First-principles data

DFT (r2SCAN) predicts that a (100)-oriented surface of Ru2CuO6 (P4_2/mnm, no. 136) (4.5 Å slab) has a density of states within about 0.2 eV of the Fermi energy of 0.673 states/eV per atom.

DFT (r2SCAN) gives CdZn4Se4Te (I-4m2, no. 119) a volume per atom of 25.0 Å^3/atom.

HISS predicts that RbGaBr6 (P1) has a calculated widest gap in the density of states around EF of 3.971 eV and a calculated ε(lowest unoccupied) − ε(highest occupied) of 3.971 eV.

r2SCAN+rVV10 gives a (110)-oriented surface of CoCrP2 (Pmc2_1, no. 26) (8.2 Å slab) a work function Φ of 5.34 eV.

DFT (LDA) gives a (11-20)-oriented surface of Ir2Rh7 (P-31m, no. 162) (4.6 Å slab) a work function Φ of 5.18 eV.

DFT (PBEsol) predicts that a (100)-oriented surface of La2NBi (P4/nmm, no. 129) (4.8 Å slab) has an EA of 2.43 eV.

DFT (PBEsol) predicts that a neutral F vacancy defect (VF) in WPO4F (C2/c, no. 15) (28-atom simulation cell) has a density of states within about 0.4 eV of the Fermi energy of 0.480 states/eV per atom.

hybrid DFT (HSE06) predicts that a Si dopant on a Sb site (SiSb) in AuInSb (F-43m, no. 216) (1/8 substitution) (remark: doubtful) has a density of states within about 0.4 eV of the Fermi energy of 0.436 states/eV per atom.

r2SCAN+D3(BJ)-ATM+SOC gives CsK5H4F2 (C2/m, no. 12) a CBM effective mass of 1.10 m_0.

DFT (LDA) gives Rb3TaSe2Po2 (Fmm2, no. 42) a lowest zone-centre optic mode frequency (negative when imaginary) of 35.46 cm⁻¹.

DFT (r2SCAN) gives the (100) surface of CeCu2Si2 (I4/mmm) (8.1 Å film) a mean NN distance of 2.482 angstrom, a film thickness (nucleus to nucleus) of 6.216 angstrom and a smallest interatomic separation of 2.315 angstrom.

EAM (force field) gives Ag7Al3 (P-1, no. 2) a Hill shear modulus of 30.83 GPa, a modulus of elasticity (Hill average) of 83.82 GPa, a Poisson's ratio from the Hill-averaged bulk and shear moduli of 0.359, a speed of sound (longitudinal, polycrystalline) of 4.125 km/s, a S-wave velocity of the polycrystalline material of 1.932 km/s and an elastic Debye temperature θD of 252.8 K.

DFT (r2SCAN) gives a (001)-oriented slab of VPd (approximately 12 Å thick, with Ag on the outermost Pd sites) a calculated band gap of 0.00 eV.

DFT (r2SCAN) predicts that a neutral In vacancy defect (VIn) (14-fold site) in SrAg4In8 (C2/m, no. 12) (26-atom simulation cell) has a density of states within about 0.4 eV of the Fermi energy of 0.330 states/eV per atom.

DFT (PBEsol) gives a (100)-oriented surface of Hg3STe2 (Imm2, no. 44) (11.2 Å slab) an EA of 4.59 eV.

DFT (PBEsol) gives a Nb dopant on a Zr site (NbZr) in Zr2MoFe3 (R-3m, no. 166) (1/12 substitution) (remark: doubtful: it relaxed to a cell whose proportions differ from the given one's by over 8%) a density of states within about 0.4 eV of the Fermi energy of 1.034 states/eV per atom, a total spin moment ms of the cell of 0.027 Bohr magnetons and a maximum spin magnetic moment on a single atom of 1.140 Bohr magnetons.

DFT (PBEsol) predicts that NaHS (Pmc2_1, no. 26) has a volume per atom of 21.6 Å^3/atom.

DFT (r2SCAN) gives a neutral Cs vacancy defect (VCs) in CsNaPtAs2 (C2/c, no. 15) (30-atom simulation cell) an average outward movement of the atoms coordinating the defect site of -0.173 angstrom and a largest displacement of a host atom of 1.361 angstrom.

DFT (PBEsol) gives Co2Pd3Si10 (Immm, no. 71) an enthalpy of formation of -0.42 eV/atom.

hybrid DFT (HSE06) gives the neutral Hg self-interstitial (Hg_{i}) in Fr2HgF6 (Fm-3m, no. 225) (36-atom simulation cell) (remark: doubtful: the average over energy may be far from the value at the Fermi level itself, and can even change the other way) a density of states within about 0.4 eV of the Fermi energy of 0.452 states/eV per atom.

AM05 gives a Te dopant on a P site (TeP) (6-fold site) in Mo2P3 (P-6m2, no. 187) (1/21 substitution) a density of states within about 0.4 eV of the Fermi energy of 0.289 states/eV per atom.

DFT (r2SCAN) predicts that a neutral Cu antisite on the Si site (CuSi) (5-fold site) in Sr2Pd4CuSi3 (P-4m2, no. 115) (30-atom simulation cell) has a density of states within about 0.4 eV of the Fermi energy of 0.464 states/eV per atom.

hybrid DFT (HSE06) gives Sr4FeSbO8 (Cmmm, no. 65) (remark: not the ground state) a calculated widest gap in the density of states around EF of 3.225 eV, a calculated ε(lowest unoccupied) − ε(highest occupied) of 3.225 eV and a maximum spin magnetic moment on a single atom of 4.157 Bohr magnetons.

hybrid DFT (HSE06) predicts that a (100)-oriented surface of GaAl4N2P3 (I-4m2, no. 119) (7.2 Å slab) has a calculated band gap of 1.27 eV.